First-principles data

tetragonal Au3ZnGa2 (space group P4/mmm), keeping the Ir3ZnGa2 lattice | PBEsol | D(E) averaged from about 0.2 eV below to about 0.2 eV above E_F 0.207 states/eV per atom | intraband plasma frequency ω_p (isotropic average) 7.842 eV | bare in-plane plasma frequency ω_p,ab 7.936 eV | intraband plasma frequency ω_p (E ∥ c) 7.651 eV | ρ × λ (directional average) 10.60 10⁻¹⁶ Ω m² | basal-plane ρλ 10.24 10⁻¹⁶ Ω m²